{"compound": "surface dissociation of Al(C2H5)2(dmap)* into Al(C2H5)2* and dmap* on Al-terminated Ni2Al3(10-11)", "system": "dmap: 1-dimethylamino-2-propoxide", "method": "RPBE//rev-vdW-DF2", "remark": "this method puts whole depositions too far uphill", "ΔE_rxn (species adsorbed separately) [eV]": -0.37}
{"compound": "the reaction Si3H8* → SiH3SiH2SiH2* + H* on Si-terminated tetragonal MoSi2(112) precovered with 1.8 C6H6 per nm²", "system": "1.65 nm² cell", "method": "rev-vdW-DF2", "remark": "not checked against measurements; an adsorbed state may be short-lived", "ΔE_rxn (species adsorbed separately) [eV]": -0.68}